Computed values

Compound	Symmetry	Case	Theory	Result
GeSi3	P-4m2	-1.5% biaxial strain in the (001) plane	DFT (PBEsol)	a-axis lattice constant 3.830 Å; lattice constant c 5.559 Å; ρ 3.195 g/cm^3; ⟨dNN⟩ 2.357 Å; minimum first-shell coordination distance d_min of Si 2.348 Å; distance from Si to its farthest first-shell neighbor 2.384 Å
MoAg	Cmmm	-1.6% biaxial strain in the (001) plane	DFT (PBEsol)	a-axis lattice constant 3.348 Å; length of lattice vector b 3.951 Å; lattice constant c 4.677 Å; ρ 10.94 g/cm^3; ⟨dNN⟩ 2.589 Å; minimum first-shell coordination distance d_min of Mo 2.589 Å
LiCaAgAl	F-43m	-	DFT (PBEsol)	a-axis lattice constant 6.757 Å; ρ 3.916 g/cm^3; ⟨dNN⟩ 2.926 Å; minimum first-shell coordination distance d_min of Li 2.926 Å; distance from Li to its farthest first-shell neighbor 2.926 Å
Co6ZnGeC2	P4/mmm	-0.8% (001) biaxial strain	DFT-LDA	a-axis lattice constant 3.619 Å; lattice constant c 7.363 Å; ρ 8.877 g/cm^3; ⟨dNN⟩ 1.961 Å; minimum first-shell coordination distance d_min of C 1.801 Å; distance from C to its farthest first-shell neighbor 1.881 Å
NbSe2	-	sheet	r2SCAN meta-GGA	a-axis lattice constant 3.480 Å; ⟨dNN⟩ 2.606 Å; height difference Δz between the highest and lowest atoms 3.320 Å; minimum first-shell coordination distance d_min of Se 2.606 Å; distance from Se to its farthest first-shell neighbor 2.606 Å
NaAgH2O2	Pma2	-	DFT (PBEsol)	a-axis lattice constant 6.239 Å; length of lattice vector b 6.663 Å; lattice constant c 2.936 Å; ρ 4.487 g/cm^3; ⟨dNN⟩ 1.404 Å; minimum first-shell coordination distance d_min of O 0.984 Å
CdFeOS	R3m	uniaxial strain ε = -1% along [0001]	DFT (PBEsol)	a-axis lattice constant 3.299 Å; lattice constant c 17.74 Å; ρ 6.446 g/cm^3; ⟨dNN⟩ 2.302 Å; minimum first-shell coordination distance d_min of Fe 2.241 Å; distance from Fe to its farthest first-shell neighbor 2.368 Å
Li4TiFe3O8	C2/m	-	PBE+U	a-axis lattice constant 10.31 Å; length of lattice vector b 6.016 Å; lattice constant c 5.989 Å; β (conventional cell) 125.4 deg
Y2Fe3SiGe4	C2/c	-	DFT (PBE)	a-axis lattice constant 10.94 Å; length of lattice vector b 11.86 Å; lattice constant c 5.676 Å; β (conventional cell) 119.2 deg
HfTiGeSi3	C2	-1.6% biaxial strain in the (010) plane	DFT (PBE)	a-axis lattice constant 4.917 Å; length of lattice vector b 8.606 Å; lattice constant c 4.978 Å; ρ 6.937 g/cm^3; ⟨dNN⟩ 2.578 Å; minimum first-shell coordination distance d_min of Ge 2.571 Å
Rb3K2Mn3O6	I-42d	-	PBE+U	a-axis lattice constant 8.751 Å; lattice constant c 15.08 Å
PtPdTe4	P21/c	uniaxial strain ε = +1.2% along [001]	r2SCAN meta-GGA	a-axis lattice constant 6.642 Å; length of lattice vector b 6.640 Å; lattice constant c 6.722 Å; ρ 9.095 g/cm^3; ⟨dNN⟩ 2.733 Å; minimum first-shell coordination distance d_min of Te 2.725 Å